DFT results

When a (101) slab of HfZn$_{2}$Al [P4/mmm, No. 123] is calculated with DFT-PBEsol, the specific surface energy is 2.05 J/m^2.